Computed values

Q: What does r²SCAN give for a Zn atom (bonded to 5 O; 3.84 Å from the defect) at an O vacancy (charge +2; the missing O was bonded to 2 In, 1 Ga and 1 Zn; nearest metals Zn at 1.9 Å, Ga at 2.0 Å, In at 2.3 Å, In at 3.1 Å and In at 3.6 Å) in low-density a-InGaZnO₄ model with ρ = 5.24 g·cm⁻³ (remark: not checked against measurements; a learned potential made the glass; includes a lasting rearrangement of the glass; without the cell's charged background, about 0.2 eV higher per unit of positive charge; with the core hole its sign may differ)?
A: The initial-state contribution to the Zn 1s binding energy shift from the average over Zn atoms in the defect-free film is -0.17 eV and the Zn 1s BE shift (initial state only, same atom, defective minus pristine) is 0.16 eV.